At the DFT (r2SCAN) level, Ni5GaP (space group P4/mmm) shows a volume of 11 Å³/atom.